First-principles data

LiAl₃ [Pm-3m, no. 221], V_Al–V_Li complex
functional: GGA-PBEsol
remark: not checked against measurements; its lowest form is 2 × Li vacancy plus Li on Al's site
E_bind (energy released on pairing) for 2 × Li vacancy and Li on Al's site: -0.02 eV

Ru_Mo–H_ad complex in free-standing monolayer 2H-MoS₂
functional: rev-vdW-DF2
remark: not checked against measurements
E_bind (energy released on pairing) for neutral pair from neutral constituents: 1.34 eV

O on N's site beside O on N's site in free-standing monolayer h-BN
functional: rev-vdW-DF2
remark: depends on the cell's size; not checked against measurements
E_bind (energy released on pairing) for neutral pair from neutral constituents: 2.04 eV

vacancy–substitutional complex V_Se–Fe_Mo in a freestanding 2H-MoSe₂ sheet
functional: HSE06
remark: not checked against measurements
E_bind (energy released on pairing) for neutral pair from neutral constituents: 1.33 eV